Simulation summary

According to HSE06 ΔSCF on r2SCAN+rVV10 geometries, a C atom (in C4H12N, which has no bond to the surface; bonded to 2 H, N and C; one of 2 alike) of reacted HNEt2 (turned into C4H12N (with H from the slab, with no bond to the surface)) on low-cristobalite SiO₂ (101) facet terminated by single silanols at 4.9/nm² (0.61 nm⁻² coverage) (remark: not checked against measurements; other products may be lower) has a core-level C 1s binding-energy shift (relative to C bonded to 2 H, N and C in gaseous HNEt2) of 0.81 eV.

At the r2SCAN ΔSCF on r2SCAN+rVV10 geometries level, a C atom (bonded to 2 H and 2 C; one of 2 alike) of intact adsorbed butanal on bare Ru(0001) (coverage 0.99 per nm²) (remark: not checked against measurements) shows a core-level C 1s binding-energy shift (relative to C bonded to 2 H and 2 C in gaseous butanal, 1.50 and 1.52 Å from its heavy neighbours, after adding the adsorbate-free surface's work function) of -1.40 eV, an initial-state part of the C 1s shift (relative to C bonded to 2 H and 2 C in gaseous butanal, 1.50 and 1.52 Å from its heavy neighbours, after adding the adsorbate-free surface's work function) of 0.94 eV and a final-state (screening) part of the C 1s shift (relative to C bonded to 2 H and 2 C in gaseous butanal, 1.50 and 1.52 Å from its heavy neighbours, after adding the adsorbate-free surface's work function) of -2.34 eV.